| Formula | Symmetry | Method | Remark | ΔH_mix relative to SrAl₂O₄ (C2) and BaAl₂O₄ (C2) [meV atom⁻¹] |
|---|---|---|---|---|
| Al₄SrBaO₈ | P1 | r2SCAN | doubtful: the cell and its end members may not have kept one structure | 6.358 |